First-principles data

[harmonic transition-state theory on optB88-vdW//rev-vdW-DF2] MoOCl₄* dissociation into MoOCl₃* and Cl* on Si-terminated Mo₃Si(110) with 14.8 preadsorbed O atoms per nm², 1.35 nm² cell (remark: the same calculation in rev-vdW-DF2 missed its lab check on clean surfaces' barriers; the surface itself rearranges; an adsorbed state may be short-lived; only a state on top of the layer, and a chemisorbed one may have been missed; it may split as it lands; the layer has a lower arrangement that the search missed; the layer rearranges into a higher form than its reference, and a lower one may exist; may be too fast, as any rise to the separated fragments isn't counted): log10 of the rate constant of the forward reaction in s⁻¹ at 200 °C = 6.7, log10 of the rate constant of the forward reaction in s⁻¹ at 300 °C = 7.6, log10 of the rate constant of the forward reaction in s⁻¹ at 400 °C = 8.3
[HSE06 on r²SCAN geometries] a-InGaZnO₄ (cooling rate 270 K/ps), nearest metal to an H on metal at an O vacancy holding one H (charge -1; with two electrons trapped on metals) (remark: such values missed their lab check; a learned potential made the glass; most sites may ionize in a larger cell; most sites include a lasting rearrangement of the glass; most sites are probably less stable than at charge +1): mean absolute ⁶⁷Zn NQCC (C_Q) across 9 sites where that atom is Zn = 28.7 MHz, unsigned ⁶⁷Zn QCC (C_Q), min. over 9 Zn sites = 17.4 MHz, maximum magnitude of the ⁶⁷Zn quadrupolar coupling constant C_Q over 9 sites where that atom is Zn = 54.3 MHz, 1σ spread in the magnitude of C_Q(⁶⁷Zn) across 9 Zn sites = 13.1 MHz
[r²SCAN+rVV10] single Pt adatom on suspended single-layer 1H-MoS₂ containing one S vacancy in its upper face, at 6% biaxial tension (remark: this method missed its lab check): ΔE_min (ref. adatom on pristine sheet) = -2.70 eV, transition-state energy for passing through the sheet, relative to an adatom on the pristine sheet = -0.73 eV
[PBEsol on rescaled r²SCAN geometries] Cu (Fm-3m, No. 225), cleavage along a (100) plane doped with Te at Cu sites, 3.92 Te per nm² or 1 per 4 primitive cells of the plane, neutral cell, cut between atomic planes 1.79 Å apart (remark: the same calculation in r2SCAN missed its lab check): change in relaxed work of separation per Te atom (bulk-to-surface segregation energy, negative if embrittling) = -2.42 eV, relative shift of the relaxed separation work from the pure-crystal value = -41.9 %